Calculated properties

According to PBE0-D3(BJ)/SMD//B3LYP-D4, the aqueous cleavage of the Al-O bond of [Al(OH)3-OSi(OH)3]⁻ (a cluster model of a silicate of Al) by HF2⁻ (3 further explicit waters, etchant at 1 mol/L, a path on which the metal first binds the new group) (remark: this method missed its lab check; continuum solvation is poor at so high a charge; includes the metal's uptake of water; the metal may hold too few waters; forms with a further bridge, which can be much lower, were left out) has a G<sub>rel</sub> of the product complex (25 °C, reference: infinitely separated reactants) of -11.0 kJ mol⁻¹.
At the ωB97M-V/C-PCM//B3LYP-D4 level, HF<sub>2</sub>⁻-induced splitting of Si(OSiH<sub>3</sub>)F<sub>2</sub>-OSiH<sub>3</sub> (SiO<sub>2</sub> model cluster) at its Si–O bond under aqueous conditions (cluster-continuum, 1 added explicit waters, etchant at 1 M, addition–elimination via an adduct) (remark: this method missed its lab check; with so few waters the separated reactants lie too high, so the etchant seems too reactive) shows a G<sub>rel</sub> of the product complex (25 °C, reference: infinitely separated reactants) of -8.4 kJ mol⁻¹.
According to LC-ωPBE-D3(BJ)/SMD//B3LYP-D4, the aqueous cleavage of the Si-As bond of SiH2(OH)-AsH2 (a cluster model of arsenic-doped silicon) by water (helped by NH3) (extra explicit waters: 3, etchant: 1 M, mechanism: associative) (remark: this method missed its lab check) has a G<sub>rel</sub> of the product complex (25 °C, reference: infinitely separated reactants) of -41.3 kJ mol⁻¹.
According to ωB97M-V/C-PCM//B3LYP-D4, hydrolysis of the Ga–O bond in the Ga<sub>2</sub>O<sub>3</sub> cluster model GaF<sub>2</sub>(H<sub>2</sub>O)-OGa(OH)<sub>2</sub>(H<sub>2</sub>O) by H2O in aqueous solution (hydrolysis pathway, in pure water, 3 extra water molecules treated explicitly) (remark: this method missed its lab check; includes the metal's uptake of water; the metal may hold too few waters; forms with a further bridge, which can be much lower, were left out) has a G<sub>rel</sub> of the product complex (25 °C, reference: infinitely separated reactants) of -24.6 kJ mol⁻¹.
According to ωB97M-V/C-PCM//B3LYP-D4, HF<sub>2</sub>⁻-induced splitting of In(OH)<sub>2</sub>(H<sub>2</sub>O)-NHIn(OH)<sub>2</sub>(H<sub>2</sub>O) (InN model cluster) at its In–N bond under aqueous conditions (with 3 extra explicit water molecules and 1 M etchant, route where the new group first attaches to the metal) (remark: this method missed its lab check; includes the metal's uptake of water; the metal may hold too few waters; forms with a further bridge, which can be much lower, were left out) has a G<sub>rel</sub> of the product complex (25 °C, reference: infinitely separated reactants) of -101.1 kJ mol⁻¹.
According to r²SCAN-D4/SMD//B3LYP-D4, the aqueous cleavage of the Sn-O bond of Sn(CH3)(OH)2-OSn(OH)2CH3 (a cluster model of a tin-oxo resist) by two HF (route starting with metal binding of the new group, in 1 M pre-associated etchant with 3 extra explicit solvent waters) (remark: this method missed its lab check; includes the metal's uptake of water; the metal may hold too few waters; forms with a further bridge, which can be much lower, were left out) has a G<sub>rel</sub> of the product complex (25 °C, reference: infinitely separated reactants) of -68.8 kJ mol⁻¹.
At the LC-ωPBE-D3(BJ)/SMD//B3LYP-D4 level, the aqueous cleavage of the Ga-O bond of Ga(OH)F(H2O)-OGa(OH)2(H2O) (a cluster model of Ga2O3) by HF with H3O⁺ (3 further explicit waters, etchant at 1 mol/L, its parts already together, a path on which the metal first binds the new group) (remark: this method missed its lab check; includes the metal's uptake of water; the metal may hold too few waters; forms with a further bridge, which can be much lower, were left out) shows a G<sub>rel</sub> of the product complex (25 °C, reference: infinitely separated reactants) of -50.5 kJ mol⁻¹.
At the LC-ωPBE-D3(BJ)/SMD//B3LYP-D4 level, the wet-etch step in which aqueous NH<sub>2</sub>O⁻ breaks the SiF-Si bond at a Si(111)-like corner of the H-capped Si10 cage (extra explicit waters: 3, etchant: 1 M, mechanism: associative) (remark: this method missed its lab check) shows a G<sub>rel</sub> of the product complex (25 °C, reference: infinitely separated reactants) of -93.5 kJ mol⁻¹.
At the r²SCAN-D4/SMD//B3LYP-D4 level, Si–Si bond scission in SiF<sub>3</sub>-SiF<sub>3</sub> (Si cluster model) by aqueous OH⁻ (extra explicit waters: 3, etchant: 1 M, mechanism: associative) (remark: this method missed its lab check) shows a G<sub>rel</sub> of the product complex (25 °C, reference: infinitely separated reactants) of -210.7 kJ mol⁻¹.
According to LC-ωPBE-D3(BJ)/SMD//B3LYP-D4, aluminum–oxygen bond rupture by the combined action of HF and H<sub>3</sub>O⁺ in water for the Al(OH)<sub>2</sub>(H<sub>2</sub>O)–OSi(OH)<sub>3</sub> cluster representing aluminum silicate (route starting with metal binding of the new group, in 1 M pre-associated etchant with 3 extra explicit solvent waters) (remark: this method missed its lab check; includes the metal's uptake of water; the metal may hold too few waters; forms with a further bridge, which can be much lower, were left out) has a G<sub>rel</sub> of the product complex (25 °C, reference: infinitely separated reactants) of -68.8 kJ mol⁻¹.
According to r²SCAN-D4/SMD//B3LYP-D4, the aqueous cleavage of the Si-Si bond of Si(OH)2-Si on an edge of a ten-atom cage cut from silicon and capped with H, as on a (100) face (a cluster model of silicon) by HF2⁻ with NH4⁺ (3 further explicit waters, etchant at 1 mol/L, its parts already together, associative path) (remark: this method missed its lab check) has a G<sub>rel</sub> of the product complex (25 °C, reference: infinitely separated reactants) of -79.4 kJ mol⁻¹.
At the ωB97M-V/SMD//B3LYP-D4 level, Si–Si bond breaking in SiH<sub>3</sub>–SiH<sub>3</sub> by the F⁻ ion in aqueous medium, a molecular cluster model of silicon (extra explicit waters: 2, etchant: 1 M, mechanism: associative) (remark: this method missed its lab check) shows a G<sub>rel</sub> of the product complex (25 °C, reference: infinitely separated reactants) of -51.7 kJ mol⁻¹.